formula  symmetry  functional  mean distance from the Tl site to its 18 nearest neighbours [Å]
Ag2AuS2Tl  #15  r²SCAN  3.790